Simulation summary

Task: estimate the DFT-PBEsol result for rutile TiO2 with 2 Sc for Ti and 1 O vacancy in 8 formula units (lowest arrangement found, (101) film clamped to the lattice of IrO2, space group P1, the ideal rutile cell's axes) (remark: the same calculation in PBEsol on the r2SCAN+rVV10 structure missed its lab check).
Answer: ε∞,aa 5.95, b-axis optical permittivity 5.74 and high-frequency dielectric constant along c 6.47

Task: estimate the LDA on PBEsol geometries result for randomly placed interstitial C atoms in RuAl (Pm-3m) (6.1 per 100 lattice sites).
Answer: density of states at the Fermi level 0.56 states/(eV atom)

Q: What does HISS give for O vacancy in the vicinity of the a-Al2O3/a-HfO2 interface (d = 0.5 Å from interface 2 into a-Al2O3, first shell 2 Al / 1 Hf) (remark: one site in one model; shallow levels aren't counted; a nearby site is lower; a lower state of another sort isn't counted; a lower structure may be missing)?
A: The stable charge state at the a-HfO2 VBM is 2 e and the stable charge q with the Fermi energy at the amorphous HfO2 conduction-band edge is -2 e.

Q: What does rev-vdW-DF2 give for N2 adsorbed on CO-precovered Ru(0001) with 7.9 CO per nm² (1.02 nm² surface supercell)?
A: The net Bader charge of the adsorbate is -0.12 e, the work function change upon adsorption, ΔΦ is 0.29 eV and the upper end of the adsorbate's harmonic vibrational spectrum is 2193 cm-1.

Task: estimate the rev-vdW-DF2 result for the elementary step MoOCl4* + * → MoOCl3* + Cl* on Mo(321) (remark: this method puts whole depositions too far uphill).
Answer: reaction energy with each species adsorbed separately -1.63 eV

Q: What does RPBE on r2SCAN geometries give for migration of the W vacancy in hexagonal tungsten carbide (P-6m2) (self-diffusion, rich conditions limited only by precipitation of the pure elements or spontaneous vacancies, not by secondary compounds) (remark: the same calculation in r2SCAN missed its lab check; diffusion in real samples may be far faster)?
A: The activation energy of diffusion with equilibrium vacancies, W-rich is 9.92 eV and the activation energy of diffusion with equilibrium vacancies, C-rich is 9.52 eV.

Task: estimate the r2SCAN+rVV10 result for a top Hf atom (originally bonded to 6 O) carrying 4 SCH3 (the surface has 4 H on its O atoms) on unmodified (-111) face of monoclinic-phase HfO2 (surface unit cell of 1.31 nm²) (remark: a state may be metastable).
Answer: Hf Bader charge 2.41 e, summed ligand Bader charge -2.39 e, Hf atom outward displacement 2.23 angstrom, shortest surface bond of the Hf atom 2.01 angstrom and remaining surface coordination of the Hf atom, ligands excluded 2

Q: What does DFT-r2SCAN give for diffusion of O-site C via O vacancies in magnesia (path: the lowest for long-range travel, charge 0) (remark: a change of spin could lower the barrier; the supercell may bias an open shell's anisotropy; not checked against measurements)?
A: The lowest eigenvalue of the saddle-point elastic dipole tensor relative to the orientation-averaged ground state (positive for lattice expansion) is 4.4 eV, the second-largest eigenvalue of the migration dipole tensor P_sad − ⟨Pgs⟩, ground state averaged over its orientations, positive sign for dilation is 5.4 eV and the ΔP_max, largest principal elastic dipole of the transition state after subtracting the orientation-averaged ground-state dipole (positive for dilatation of the crystal) is 17.8 eV.

Q: What does RPBE//rev-vdW-DF2 give for CH3NH* dissociation to CH2NH* + H* on the CoAl(110) surface exposing both Al and Co (remark: not checked against measurements)?
A: The reaction energy with each species adsorbed separately is -0.40 eV.

Task: estimate the r2SCAN+rVV10 result for monoclinic (P21/c) Hf0.5Zr0.5O2 with Ga on 6.25% of cation sites and F on 3.12% of anion sites (fully relaxed Hf15Zr15Ga2O62F2 supercell, one special quasi-random structure) (remark: not checked against measurements).
Answer: shortest pseudocubic lattice parameter 5.112 angstrom, intermediate axis length of the pseudocubic unit cell 5.169 angstrom and max(apc, bpc, cpc) 5.307 angstrom

Task: estimate the DFT-r2SCAN result for a vacancy of Si next to interstitial H in 4H-SiC (P63mc) (4H polytype, charge -1, C3v symmetry, local vibrational mode: the 2nd highest of 3, a bend or wag of H across its bond to C, 2-fold degenerate) (remark: the ground state's spin is unsure).
Answer: fraction of the mode's kinetic energy localized on the defect's H atom 0.70 and fraction of the mode's kinetic energy on a C atom 1.10 Å from the defect's H atom 0.23

Task: estimate the HSE06 + Boltzmann transport with a constant mean free path result for monoclinic tantalum triselenide (P2_1/m) (after r2SCAN structural relaxation, unit cell with b < a < c) (remark: the same calculation in r2SCAN missed its lab check; without dispersion, so weakly bound layers or chains may lie too far apart; its Fermi surface is small, so slight doping could change this greatly; the mean Hall coefficient's sign depends on the scattering that is assumed; so anisotropic that a polycrystal's value can lie far from the mean).
Answer: ordinary RH at 295 K (low-field limit, directional average, negative if electron-like) -229 ×10⁻¹⁰ m³/C

Q: What does DFT-r2SCAN give for an In atom (with a share of the trapped electrons; neighbours O at 2.19 and 2.36 Å; nearest metal Zn at 3.13 Å; 3.46 Å from the defect) at interstitial H (charge -1; as a hydroxyl; nearest metals Zn at 2.4 Å, Ga at 2.7 Å, In at 2.8 Å, In at 2.9 Å and Zn at 3.3 Å) in am-InGaZnO4 (remark: not checked against measurements; a learned potential made the glass; metals trap two of the electrons, and in HSE06 such forms are almost never as stable as charge +1; includes a lasting rearrangement of the glass; without the cell's charged background, about 0.2 eV higher per unit of positive charge; with the core hole its sign may differ)?
A: The In 1s binding energy shift in the initial-state approximation, relative to the In mean in the pristine film is 0.25 eV and the defect-induced initial-state shift in the In 1s binding energy of the same atom is 0.64 eV.

Q: What does ωB97M-V//PBE0-D3(BJ) in PySCF give for the gas-phase reaction Al(MeCp)(CH3)2 → Al(MeCp)(CH3) + CH3 (remark: not checked against measurements)?
A: The 298 K enthalpy of reaction is 334.1 kJ/mol.

Q: What does scalar-relativistic r2SCAN give for a single gas-phase pair of neutral Ga and Tl atoms (lowest electronic state identified)?
A: The energy gap between the two lowest electronic configurations found at 2.2 Å is 0.75 eV and the energy gap between the two lowest electronic configurations found at 2.4 Å is 0.34 eV.

Task: estimate the HSE06 on r2SCAN geometries result for an O atom (bonded to 3 Ga; 2.57 Å from the defect) at interstitial H (charge -1; as H on metal; nearest metals Ga at 1.6 Å, Ga at 1.7 Å, Ga at 2.5 Å, Ga at 2.6 Å and Ga at 3.2 Å) in am-Ga2O3 (remark: such values missed their lab check; a learned potential made the glass; usually not the lowest form at this charge).
Answer: oxygen-17 quadrupolar coupling C_Q 5.23 MHz

Q: What does ωB97M(2)//PBE0-D3(BJ) give for the gas-phase reaction Al(hmds)3 → Al(hmds)2 + hmds (hmds: bis(trimethylsilyl)amido) (remark: not checked against measurements)?
A: The reaction enthalpy for bond cleavage at 298 K is 473.6 kJ/mol.

Q: What does RPBE + defect scattering theory give for interstitial P in CoSi (P213) (remark: not checked against measurements; only the initial slope, as a whole at.% may add far less; may not be converged with the cell's size; a host atom left its site as it relaxed)?
A: The Δρ0/c in the dilute limit is 1980 μΩ cm per at.%.

Task: estimate the ωB97X-D3(BJ) result for gaseous LuBr2⁻ (singlet, anion of: lutetium dibromide).
Answer: energy of zero-point vibrations 0.026 eV

Task: estimate the r2SCAN+rVV10 result for a single Ir adatom on fcc Co(100) (remark: this method missed its lab check on barriers).
Answer: adatom migration barrier for hopping in the most favourable direction 1.022 eV

Task: estimate the PBE0-D3(BJ)//ωB97X-D3(BJ) result for the gas-phase dissociative ionization e⁻ + CrMe2 → CrMe + CH3⁺ + 2 e⁻ (remark: not checked against measurements).
Answer: 0 K thermochemical limit for the reaction 11.93 eV

Task: estimate the TASK on r2SCAN geometries result for Ga-doped 3C-SiC (F-43m) with 3.12% of the C sites substituted (1.5×10²¹ cm⁻³) (periodically doped with neutral impurities, r2SCAN cell parameters from before doping, excluding SOC) (remark: not checked against measurements).
Answer: band velocity relative to the undoped band's (corrected for the array's band folding, valence band, at the level that one hole per dopant would reach) 0.95, Bloch spectral weight retained by the unfolded valence band at the level corresponding to one hole per dopant 63 %, share of the band on Ga (valence band, at the level that one hole per dopant would reach) 1.3 % and share of the band on the replaced atom before doping (valence band, at the level that one hole per dopant would reach) 2.3 %

Task: estimate the ωB97M-V//ωB97X-D3(BJ) result for the gas-phase reaction between MoO2Cl2 and HCHO yielding the addition product Mo(HCOO)(OH)Cl2.
Answer: Eckart κ(T) at T = 100 °C for the highest TS of the reaction on the singlet surface 22, Eckart κ(T) at T = 200 °C for the highest TS of the reaction on the singlet surface 4.2, Eckart κ(T) at T = 300 °C for the highest TS of the reaction on the singlet surface 2.4 and Eckart κ(T) at T = 400 °C for the highest TS of the reaction on the singlet surface 1.8

Q: What does PBEsol ΔSCF on r2SCAN+rVV10 geometries give for an O atom (in C13H17HfO; bonded to C and Hf; accepting an H bond from O) of the adsorbed product of the step O-H* + Hf(MeCp)2Me(OMe) → O-Hf(MeCp)2(OMe)* + CH4 on hydroxyl-covered (0001) face of alpha-Al2O3 bearing 15.3 bridged OH groups per square nanometre (surface concentration Γ = 0.73 nm⁻²) (remark: its lab check passed, but had no case like this; the product may have lower forms)?
A: The EB(O 1s) (adsorbate-free surface E_vac = 0, calibrated to one experimental line) is 535.46 eV and the oxygen 1s core-electron binding energy shift (ΔCEBE) from the same level in the substrate is 1.12 eV.